At the harmonic transition-state theory on rev-vdW-DF2 level, the dissociation of adsorbed SiH$_3$Cl into adsorbed SiH$_2$Cl and H on the Co-covered, Si-terminated CoSi$_2$(111) surface (5.4 Co nm⁻²) (cell cross-section 1.12 nm^2) (remark: this method missed its lab check on clean surfaces' barriers; an adsorbed state may be short-lived; it may split as it lands; DFT didn't follow the whole path) shows a base-10 logarithm of the forward reaction rate constant in s⁻¹ at 200 °C of 12.8, a base-10 logarithm of the forward reaction rate constant in s⁻¹ at 300 °C of 12.8 and a base-10 logarithm of the forward reaction rate constant in s⁻¹ at 400 °C of 12.8.
According to HSE06-D3(BJ)//r²SCAN+rVV10 with a CCSD(T) cluster correction, the etch step (*O)3Si(NH2) + HF(g) + H2O(g) → (*O)2SiF(NH2) + *OH + H2O(g) (HF breaking the Si-O back bond, with H2O as the proton's relay) on hydroxylated (101) face of α-cristobalite (SiO$_2$) bearing 4.9 Q³ silanols per nm² (supercell cross-section 1.63 nm²) (remark: r2SCAN+rVV10 missed its lab check on barriers) has a barrier height relative to the separated reactants of 0.00 eV and an E$_a$,rev (from adsorbed products) of 0.14 eV.
According to DD-PBE0 on HSE06 geometries, a Pt atom occupying a Ga lattice site in zincblende gallium monophosphide (charge +1, spin 1, about Cs symmetry, nucleus: P with 4 Ga at 2.36 Å, 5.95 Å from the atom with the most spin, mean of 2 alike) (remark: the ground state is unsure) has an atomic spin population (Voronoi partitioning) of 0.028 electrons.
At the PBEsol ΔSCF on r²SCAN+rVV10 geometries level, an O atom (in C4H10AlO; bonded to C and Al, and to W of the surface) of the adsorbed product of the step AlMe2(OiPr) → AlMe(OiPr)* + Me* on bare W(110) (coverage 0.88 per nm²) (remark: not checked against measurements; the product may have lower forms) shows a core-level O 1s binding-energy shift (relative to O bonded to C and Al in gaseous AlMe2(OiPr), after adding the adsorbate-free surface's work function) of -0.19 eV.
According to PBE0-D3(BJ)//ωB97X-D3(BJ), VOCl$_3$ + HCOOH → VO(HCOO)Cl$_2$ + HCl (gas-phase protonolysis) (remark: the same calculation in ωB97M-V missed its lab check on activation energies; the saddle lies below the separated products) has a H(TS) − H(separated reactants) at 298 K on the singlet (S = 0) surface of 23.7 kJ/mol.
According to DD-PBE0 on r²SCAN geometries, interstitial Co in a-SiCN:H with 21 at.% H (defect charge +2, E$_F$ at mid-gap, mean over cells (lowest-energy site in each)) (remark: not checked against measurements; the glass is a bond-switching model; the guest binds to a flaw of the glass in some cells; the glass settled further in some cells) has a solution energy relative to an isolated Co atom of -1.52 eV.
According to binary-encounter-Bethe (BEB) theory on G0W0 levels//ωB97X-D3(BJ), gaseous NbF5(PH3) (name: pentafluoro(phosphine)niobium) (remark: not checked against measurements) has a total electron ionization cross section at 200 eV of 12.4 Å², a total electron ionization cross section at 500 eV of 7.96 Å² and a total electron ionization cross section at 1000 eV of 5.01 Å².
According to PBEsol on rescaled r²SCAN geometries, a freestanding 0.68-nm-thick (11-20)-oriented thin film of elemental ruthenium [#194] (5 atomic layers thick, top surface covered by an ordered fluorine overlayer at 5 atoms nm⁻²) (remark: not checked against measurements) has a [E(slab + n F) − E(slab) − (n/2) E(F$_2$)]/n without ZPE of -3.51 eV.